First-principles data

SrIn2S4 (I422)
functional: DFT-HSE06
calculated VBM–CBM gap: 3.26 eV